{"formula": "K3Ca2BiO6 (potassium calcium bismuth oxide)", "sg": "C2/m", "xc": "HSE06", "calculated smallest direct gap [eV]": 3.47, "calculated band gap with SOC [eV]": 3.37}
{"formula": "In4SnO8 (indium tin oxide)", "sg": "C2/m", "xc": "HSE06", "calculated smallest direct gap [eV]": 2.74, "mass density [g/cm³]": 6.26, "decomposition energy (negative if stable) [meV/atom]": 75}